Rb3Hg4Ge3F19 (C2/m, monoclinic); hybrid DFT (HSE06); E_form -2.3 eV atom⁻¹